Compound  Theory  Remark  Energy of the highest point on the proposed path relative to the gas-phase reactant [eV]
BH₂Br* → BH₂* + Br* on Mo(111)  rev-vdW-DF2  this method missed its lab check; no saddle, as the path falls straight to the products; a reactant or product has no intact minimum  -2.40